Computed values

the gas-phase reaction Hf(NMe2)4 + H2S → Hf(NMe2)3(SH) + HNMe2 by transition-state theory on PBE0-D3(BJ) (remark: not checked against measurements; the reactants first form a complex; the barrier from the reactants' complex may be much higher) → log10 k_eff (s⁻¹) per molecule at 100 Pa co-reactant pressure and 200 °C 2.9, log10 k_eff (s⁻¹) per molecule at 100 Pa co-reactant pressure and 300 °C 2.8, log10 k_eff (s⁻¹) per molecule at 100 Pa co-reactant pressure and 400 °C 2.7
gas-phase reaction SiMeCl3 + NH3 → SiMeCl2(NH2) + HCl by transition-state theory on r²SCAN-D4//PBE0-D3(BJ) (remark: not checked against measurements; the barrier from the reactants' complex may be much higher) → log10 k_eff (s⁻¹) per molecule at 100 Pa co-reactant pressure and 200 °C -3.2, log10 k_eff (s⁻¹) per molecule at 100 Pa co-reactant pressure and 300 °C -2.2, log10 k_eff (s⁻¹) per molecule at 100 Pa co-reactant pressure and 400 °C -1.5
gas-phase reaction Zn(OEt)2 + H2O → Zn(OH)(OEt) + EtOH by transition-state theory on CCSD(T)//PBE0-D3(BJ) (remark: not checked against measurements; the saddle lies below the separated products; the reactants first form a complex; the barrier from the reactants' complex may be much higher) → log10 k_eff (s⁻¹) per molecule at 100 Pa co-reactant pressure and 200 °C 5.0, log10 k_eff (s⁻¹) per molecule at 100 Pa co-reactant pressure and 300 °C 4.5, log10 k_eff (s⁻¹) per molecule at 100 Pa co-reactant pressure and 400 °C 4.2
gas-phase reaction BH3 + H2O → BH2(OH) + H2 by transition-state theory on PBE0-D3(BJ) (remark: not checked against measurements; the barrier from the reactants' complex may be much higher) → log10 k_eff (s⁻¹) per molecule at 100 Pa co-reactant pressure and 200 °C 1.3, log10 k_eff (s⁻¹) per molecule at 100 Pa co-reactant pressure and 300 °C 1.6, log10 k_eff (s⁻¹) per molecule at 100 Pa co-reactant pressure and 400 °C 1.9
gas-phase reaction PEt3 + H2O → PEt2(OH) + C2H6 by transition-state theory on CCSD(T)//PBE0-D3(BJ) (remark: not checked against measurements; the barrier from the reactants' complex may be much higher) → log10 k_eff (s⁻¹) per molecule at 100 Pa co-reactant pressure and 200 °C -32.2, log10 k_eff (s⁻¹) per molecule at 100 Pa co-reactant pressure and 300 °C -26.1, log10 k_eff (s⁻¹) per molecule at 100 Pa co-reactant pressure and 400 °C -21.7
gas-phase reaction Ag(Me-amd) + H2O → Ag(OH) + HMe-amd, Me-amd: N,N'-dimethylacetamidinato by transition-state theory on r²SCAN-D4//PBE0-D3(BJ) (remark: not checked against measurements; the saddle lies below the separated products; the reactants first form a complex; the barrier from the reactants' complex may be much higher) → log10 k_eff (s⁻¹) per molecule at 100 Pa co-reactant pressure and 200 °C 2.4, log10 k_eff (s⁻¹) per molecule at 100 Pa co-reactant pressure and 300 °C 3.3, log10 k_eff (s⁻¹) per molecule at 100 Pa co-reactant pressure and 400 °C 4.0
gas-phase reaction Ge(OtBu)4 + H2S → Ge(OtBu)3(SH) + tBuOH by transition-state theory on r²SCAN-D4//PBE0-D3(BJ) (remark: not checked against measurements; the barrier from the reactants' complex may be much higher) → log10 k_eff (s⁻¹) per molecule at 100 Pa co-reactant pressure and 200 °C -8.3, log10 k_eff (s⁻¹) per molecule at 100 Pa co-reactant pressure and 300 °C -6.5, log10 k_eff (s⁻¹) per molecule at 100 Pa co-reactant pressure and 400 °C -5.1
gas-phase reaction Ge(NEt2)4 + H2S → Ge(NEt2)3(SH) + HNEt2 by transition-state theory on PBE0-D3(BJ) (remark: not checked against measurements; a lower saddle may have been missed; the barrier from the reactants' complex may be much higher) → log10 k_eff (s⁻¹) per molecule at 100 Pa co-reactant pressure and 200 °C -9.2, log10 k_eff (s⁻¹) per molecule at 100 Pa co-reactant pressure and 300 °C -7.3, log10 k_eff (s⁻¹) per molecule at 100 Pa co-reactant pressure and 400 °C -6.0
the gas-phase reaction Ni(Me-amd)2 + H2O → Ni(OH)(Me-amd) + HMe-amd, Me-amd: N,N'-dimethylacetamidinato by transition-state theory on PBE0-D3(BJ) (remark: not checked against measurements; the saddle lies below the separated products; the products need a change of spin; the barrier from the reactants' complex may be much higher) → log10 k_eff (s⁻¹) per molecule at 100 Pa co-reactant pressure and 200 °C 0.4, log10 k_eff (s⁻¹) per molecule at 100 Pa co-reactant pressure and 300 °C 0.9, log10 k_eff (s⁻¹) per molecule at 100 Pa co-reactant pressure and 400 °C 1.2
gas-phase reaction Hf(OEt)4 + NH3 → Hf(NH2)(OEt)3 + EtOH by transition-state theory on ωB97M-V//PBE0-D3(BJ) (remark: not checked against measurements; the saddle lies below the separated products; the barrier from the reactants' complex may be much higher) → log10 k_eff (s⁻¹) per molecule at 100 Pa co-reactant pressure and 200 °C -3.5, log10 k_eff (s⁻¹) per molecule at 100 Pa co-reactant pressure and 300 °C -2.7, log10 k_eff (s⁻¹) per molecule at 100 Pa co-reactant pressure and 400 °C -2.1
gas-phase reaction As(OEt)3 + H2O → As(OH)(OEt)2 + EtOH by transition-state theory on CCSD(T)//ωB97M-V (remark: not checked against measurements; the barrier from the reactants' complex may be much higher) → log10 k_eff (s⁻¹) per molecule at 100 Pa co-reactant pressure and 200 °C -10.4, log10 k_eff (s⁻¹) per molecule at 100 Pa co-reactant pressure and 300 °C -8.2, log10 k_eff (s⁻¹) per molecule at 100 Pa co-reactant pressure and 400 °C -6.7
gas-phase reaction Sc(NEtMe)3 + NH3 → Sc(NH2)(NEtMe)2 + HNEtMe by transition-state theory on ωB97M-V//PBE0-D3(BJ) (remark: not checked against measurements; the saddle lies below the separated products; the reactants first form a complex; the barrier from the reactants' complex may be much higher) → log10 k_eff (s⁻¹) per molecule at 100 Pa co-reactant pressure and 400 °C 6.6
gas-phase reaction Ge2H6 + HF → GeH3F + GeH4 by transition-state theory on r²SCAN-D4//PBE0-D3(BJ) (remark: not checked against measurements; the barrier from the reactants' complex may be much higher) → log10 k_eff (s⁻¹) per molecule at 100 Pa co-reactant pressure and 200 °C -13.6, log10 k_eff (s⁻¹) per molecule at 100 Pa co-reactant pressure and 300 °C -10.5, log10 k_eff (s⁻¹) per molecule at 100 Pa co-reactant pressure and 400 °C -8.3
gas-phase reaction Zn(OMe)2 + HF → ZnF(OMe) + MeOH by transition-state theory on r²SCAN-D4//PBE0-D3(BJ) (remark: not checked against measurements; the saddle lies below the separated products; the reactants first form a complex; the barrier from the reactants' complex may be much higher; at the collision or kT/h limit) → log10 k_eff (s⁻¹) per molecule at 100 Pa co-reactant pressure and 300 °C 6.9, log10 k_eff (s⁻¹) per molecule at 100 Pa co-reactant pressure and 400 °C 6.9
the gas-phase reaction SiH2(NEt2)2 + H2O → SiH2(NEt2)(OH) + HNEt2 by transition-state theory on ωB97M(2)//PBE0-D3(BJ) (remark: not checked against measurements; the barrier from the reactants' complex may be much higher) → log10 k_eff (s⁻¹) per molecule at 100 Pa co-reactant pressure and 200 °C -6.0, log10 k_eff (s⁻¹) per molecule at 100 Pa co-reactant pressure and 300 °C -4.7, log10 k_eff (s⁻¹) per molecule at 100 Pa co-reactant pressure and 400 °C -3.7
gas-phase reaction Se(SiMe3)2 + NH3 → Se(SiMe3)(NH2) + SiHMe3 by transition-state theory on ωB97M-V//PBE0-D3(BJ) (remark: not checked against measurements; a lower saddle may have been missed; the barrier from the reactants' complex may be much higher) → log10 k_eff (s⁻¹) per molecule at 100 Pa co-reactant pressure and 200 °C -40.8, log10 k_eff (s⁻¹) per molecule at 100 Pa co-reactant pressure and 300 °C -33.1, log10 k_eff (s⁻¹) per molecule at 100 Pa co-reactant pressure and 400 °C -27.7
gas-phase reaction CoCp(cod) + NH3 → Co(NH2)(cod) + CpH, cod: 1,5-cyclooctadiene by transition-state theory on ωB97M-V//PBE0-D3(BJ) (remark: not checked against measurements; the products need a change of spin; the barrier from the reactants' complex may be much higher) → log10 k_eff (s⁻¹) per molecule at 100 Pa co-reactant pressure and 200 °C -20.7, log10 k_eff (s⁻¹) per molecule at 100 Pa co-reactant pressure and 300 °C -16.7, log10 k_eff (s⁻¹) per molecule at 100 Pa co-reactant pressure and 400 °C -13.8
gas-phase reaction MoCl4(PMe3)2 + NH3 → MoCl3(NH2)(PMe3)2 + HCl by transition-state theory on ωB97M-V//PBE0-D3(BJ) (remark: not checked against measurements; a lower saddle may have been missed; the barrier from the reactants' complex may be much higher) → log10 k_eff (s⁻¹) per molecule at 100 Pa co-reactant pressure and 200 °C -5.2, log10 k_eff (s⁻¹) per molecule at 100 Pa co-reactant pressure and 300 °C -4.1, log10 k_eff (s⁻¹) per molecule at 100 Pa co-reactant pressure and 400 °C -3.2
the gas-phase reaction B(OtBu)3 + NH3 → B(NH2)(OtBu)2 + tBuOH by transition-state theory on ωB97M(2)//PBE0-D3(BJ) (remark: not checked against measurements; the barrier from the reactants' complex may be much higher) → log10 k_eff (s⁻¹) per molecule at 100 Pa co-reactant pressure and 200 °C -11.1, log10 k_eff (s⁻¹) per molecule at 100 Pa co-reactant pressure and 300 °C -8.8, log10 k_eff (s⁻¹) per molecule at 100 Pa co-reactant pressure and 400 °C -7.1
gas-phase reaction Mo(EtCp)2H2 + H2 → Mo(EtCp)H3 + EtCpH by transition-state theory on r²SCAN-D4//PBE0-D3(BJ) (remark: not checked against measurements; the saddle lies below the separated products; a ground state's spin is unsure; the products need a change of spin; oxidative addition wasn't searched) → log10 k_eff (s⁻¹) per molecule at 100 Pa co-reactant pressure and 200 °C -24.5, log10 k_eff (s⁻¹) per molecule at 100 Pa co-reactant pressure and 300 °C -19.5, log10 k_eff (s⁻¹) per molecule at 100 Pa co-reactant pressure and 400 °C -16.0
gas-phase reaction W(NEt2)6 + H2O → W(NEt2)5(OH) + HNEt2 by transition-state theory on ωB97M-V//PBE0-D3(BJ) (remark: not checked against measurements; the barrier from the reactants' complex may be much higher) → log10 k_eff (s⁻¹) per molecule at 100 Pa co-reactant pressure and 200 °C -23.8, log10 k_eff (s⁻¹) per molecule at 100 Pa co-reactant pressure and 300 °C -19.3, log10 k_eff (s⁻¹) per molecule at 100 Pa co-reactant pressure and 400 °C -16.2
gas-phase reaction Mn(MeCp)(CO)3 + HF → MnF(CO)3 + MeCpH by transition-state theory on r²SCAN-D4//PBE0-D3(BJ) (remark: not checked against measurements; the saddle lies below the separated products; the barrier from the reactants' complex may be much higher) → log10 k_eff (s⁻¹) per molecule at 100 Pa co-reactant pressure and 200 °C -12.1, log10 k_eff (s⁻¹) per molecule at 100 Pa co-reactant pressure and 300 °C -9.4, log10 k_eff (s⁻¹) per molecule at 100 Pa co-reactant pressure and 400 °C -7.6
gas-phase reaction HfH4 + NH3 → HfH3(NH2) + H2 by transition-state theory on ωB97M-V//PBE0-D3(BJ) (remark: not checked against measurements; the reactants first form a complex; the barrier from the reactants' complex may be much higher) → log10 k_eff (s⁻¹) per molecule at 100 Pa co-reactant pressure and 200 °C 5.7, log10 k_eff (s⁻¹) per molecule at 100 Pa co-reactant pressure and 300 °C 5.5, log10 k_eff (s⁻¹) per molecule at 100 Pa co-reactant pressure and 400 °C 5.3
gas-phase reaction Si(nPr)Cl3 + H2O → Si(nPr)Cl2(OH) + HCl by transition-state theory on ωB97M-V//PBE0-D3(BJ) (remark: not checked against measurements; the barrier from the reactants' complex may be much higher) → log10 k_eff (s⁻¹) per molecule at 100 Pa co-reactant pressure and 200 °C -6.4, log10 k_eff (s⁻¹) per molecule at 100 Pa co-reactant pressure and 300 °C -4.9, log10 k_eff (s⁻¹) per molecule at 100 Pa co-reactant pressure and 400 °C -3.9